Computed values

At the WC level, MnGaSi (I4/mmm, no. 139) (+2% (001) biaxial strain, out-of-plane dimension fixed) shows a density of states within about 0.2 eV of the Fermi energy of 0.581 states/eV per atom.
According to DFT-LDA, NbNi2Si3 (P-4m2) has a calculated band gap of 0.00 eV.
At the AM05 level, MnFe2Si (Fm-3m) (-1.5% uniaxial strain along [001]) shows a density of states within about 0.2 eV of the Fermi energy of 0.970 states/eV per atom, a mean carrier speed at the Fermi energy of 1.353 10⁵ m/s, a spin polarisation of the electronic states near the Fermi level of 97.11 %, a maximum local spin moment of 2.437 μB, an E(ε) − E(0) of 0.532 meV atom⁻¹ and a uniaxial stress (tension positive) of -1.625 GPa.
At the r2SCAN meta-GGA level, RbZnP (P6₃/mmc, no. 194) shows a crystal density of 3.856 g cm⁻³, a mean distance to the closest neighbouring atom of 2.769 Å, a lattice parameter a of 4.081 Å, a length of lattice vector c of 10.86 Å and a ⟨dNN⟩ (Rb site, 12-fold coordination) of 3.594 Å.
At the DFT (PBEsol) level, Sr₂AgAs (Fm3̄m, no. 225) (remark: without LO-TO splitting) shows a maximum zone-center phonon frequency (no LO-TO splitting) of 125 cm⁻¹.
At the AM05 level, Al₂TeSe (C2, no. 5) shows a calculated band gap of 0.00 eV.
At the MS-PBEl level, HfNbGe₂ (Imm2, no. 44) (lattice parameters set to HfMoGe₂ values) shows a density of states within about 0.2 eV of the Fermi energy of 0.832 states/eV per atom and a mean carrier speed at the Fermi energy of 2.354 10⁵ m/s.
At the HSE06 hybrid DFT level, ZnB2O4 (C2/c) shows a formation energy of -2.22 eV/atom.
According to DFT (PBEsol), Cu₃AsS₄ (Pmn2₁, no. 31) (-0.5% biaxial strain parallel to (100)) has a density of states within about 0.4 eV of the Fermi energy of 0.204 states/eV per atom, an E(ε) − E(0) of 0.419 meV atom⁻¹ and a direction-averaged in-plane stress σip (positive for tension) of -0.766 GPa.
According to r2SCAN meta-GGA, LaHf₂Zn₃In₆ (C2/m, no. 12) (remark: doubtful) has an energy of mixing ΔE_mix (reference states: HfZnIn₂ and LaZnIn₂, both in space group P4/mmm) of 13.43 meV atom⁻¹.
According to LAK, BePb₂SSe₂ (P3̄m1, no. 164) has an atomic volume of 24.6 Å^3/atom.
According to DFT (PBEsol), Re₅Ga (Cmmm, no. 65) (+3% (100) biaxial strain, out-of-plane dimension fixed) has a lowest q = 0 optical phonon frequency ν_opt (minus sign if imaginary) of 34.82 cm⁻¹.
At the DFT (PBEsol) level, Al₃AsSb₂ (I4̄m2, no. 119) shows a lowest q = 0 optical phonon frequency ν_opt (minus sign if imaginary) of 58.70 cm⁻¹.
According to HSEsol, CoIrPt₈ (P4/m, no. 83) has a calculated band gap of 0.00 eV.
According to DFT (PBEsol), Co₂ZnSn (Fm3̄m, no. 225) (+1.6% biaxial strain parallel to (110)) has an atomic volume of 13.1 Å^3/atom.
At the PET-MAD-S 1.6 (machine-learned potential) level, Y₃Sc₂Al₂N₇ (R3̄m, no. 166) shows a formation energy of -1.75 eV/atom.